Computed values

formula & space group & theory & ΔEf [eV per atom] \\
\hline
Gd2NiRu3 & R-3m, rhombohedral & r2SCAN meta-GGA & -0.29 \\